First-principles data

| Compound | Space group | Case | Theory | Remark | Result |
|---|---|---|---|---|---|
| NiFe2 | Fm-3m | - | LDA | - | calculated energy band gap 0.00 eV |
| ZnHg3Cd2Te6 | P3m1, #156 | P3m1 site ordering, fraction of unlike pairs = 20% | PBEsol | - | volume 33.4 Å³ per atom |
| V4NbSi3 | I4/mcm, #140 | - | PET-OMAD-S (machine-learned potential) | without LO-TO splitting | ω_max(Γ) 511 1/cm |
| Tl2SnPbI6 | P4/mmm | - | PET-MAD-S 1.6 (machine-learned potential) | - | E_f -0.70 eV/atom |